RPBE//r2SCAN+rVV10 run on fluorinated α-Al2O3(0001), with 10.2 F per nm², reaction AlH* + F* + H2(g) → AlH2* + HF(g) at a top Al atom (originally bonded to 3 F and 3 O), in a rebuilt form of the surface, 1.37 nm² cell (remark: not checked against measurements; a state may be metastable; the starting site has a lower form; the surface has many rebuilt forms, and lower ones may exist) finished: reaction energy of the ligand uptake step = 2.09 eV